[r2SCAN+D4] AgAuSe (space group Cmme, no. 67): heat of formation = -0.05 eV atom⁻¹